Calculated properties

## a-Y0.36Zr0.35La0.29O1.001N0.45
r2SCAN+rVV10 results
remark: a learned potential made the glass
density ρ: 5.566 g/cm3
E-modulus: 100.955 GPa
average cation coordination: 5.868
average bond distance: 2.305 Å
formation energy per atom: -3.045 eV per atom

## a-(ZrO2)0.83(Ta2O5)0.17
r2SCAN+rVV10 results
remark: a learned potential made the glass
ion-clamped dielectric constant: 4.63
static dielectric constant ε0: 22.4

## amorphous Hf88Ti12 oxide
r2SCAN+rVV10 results
remark: a learned potential made the glass
ion-clamped dielectric constant: 4.59
static dielectric constant ε0: 21.1

## a-Si0.53Al0.47O0.901N0.576
r2SCAN+rVV10 results
remark: a learned potential made the glass
harmonic phonon specific heat at 100 K: 0.207 J g⁻¹ K⁻¹
harmonic phonon specific heat at 150 K: 0.370 J g⁻¹ K⁻¹
harmonic phonon specific heat at 200 K: 0.515 J g⁻¹ K⁻¹
harmonic phonon specific heat at 250 K: 0.638 J g⁻¹ K⁻¹
harmonic phonon specific heat at 300 K: 0.740 J g⁻¹ K⁻¹
harmonic phonon specific heat at 400 K: 0.888 J g⁻¹ K⁻¹